Computed values

hybrid DFT (HSE06) run on zeta-niobia, K in an interstitial position (K_i) finished: nearest-neighbor K-O distance (charge state +1) = 2.25 Å, nearest-neighbor K-O distance (charge state 0) = 2.25 Å